Calculated properties

Calculations on monoclinic Hf6Ag2Hg4N3 [C2/m, monoclinic] with r2SCAN yield a mean atomic volume of 17.2 Å^3/atom.